DFT results

Al3Pt5 in No. 55, Ni_{Pt} (next to 5 Al and 7 Pt), 1 in 20
functional: PET-OMat-S (machine-learned potential)
substitution energy: 0.39 eV

Rh3W in No. 194, Fe_{Rh}, 1 in 18
functional: DFT-r2SCAN
substitution energy: 0.54 eV

Zn2GeSiP4 in No. 82, B_{Si}, 1 in 4
functional: OFR2
remark: doubtful: it includes the strain energy of another functional's geometry
substitution energy: 1.15 eV

KCu4S3 in P4/mmm, Y substituting for K, 1 in 4
functional: BLYP
remark: doubtful: it includes the strain energy of another functional's geometry
substitution energy: -0.76 eV

In5N3P2 in Cm, Hg substituting for In (site 3 of 5), 1 in 15
functional: DFT-r2SCAN
substitution energy: 1.18 eV

Co7Hf4Si6 in No. 229, Au_{Co} (6-fold site), 1 in 14
functional: DFT-HSE06
remark: doubtful: it includes the strain energy of another functional's geometry
substitution energy: 0.97 eV

Nb2V3Fe in R-3m, Os substituting for Fe, 1 in 4
functional: MACE-MPA-0 (machine-learned potential)
substitution energy: -0.63 eV

zirconium triselenide (ZrSe3) in No. 11, Ru_{Zr}, 1 in 8
functional: SOGGA11
remark: doubtful: it includes the strain energy of another functional's geometry
substitution energy: 4.99 eV

Pd7InGe2 in Fmmm, As substituting for Ge, 1 in 6
functional: DFT-PBEsol
substitution energy: 0.31 eV

Pt4S4SeTe3 in Cm, P substituting for S (site 1 of 3), 1 in 12
functional: PET-OMat-S+D3(BJ) (machine-learned potential)
substitution energy: 0.25 eV

ZrCo2Si2 in No. 139, Pt_{Co}, 1 in 10
functional: MACE-MPA-0 (machine-learned potential)
substitution energy: -0.19 eV

MgSn7O8 in I4mm, Bi substituting for Sn (site 4 of 7), 1 in 14
functional: r²SCAN+D3(BJ)+SOC
remark: doubtful
substitution energy: 1.54 eV

MgCa3O4 in No. 47, Au_{Mg}, 1 in 4
functional: DFT-r2SCAN
substitution energy: 5.56 eV

Pt3Zr5 in No. 193, Mo_{Zr} (8-fold site), 1 in 20
functional: r²SCAN+rVV10+SOC
remark: doubtful: it includes the strain energy of another functional's geometry
substitution energy: 0.46 eV

GeSe2 in C2/m, Te substituting for Se, 1 in 24
functional: HSE06+D3(BJ)
substitution energy: 0.51 eV

Zn5Ba in No. 63, La_{Ba}, 1 in 4
functional: r²SCAN+D3(BJ)-ATM
substitution energy: -0.41 eV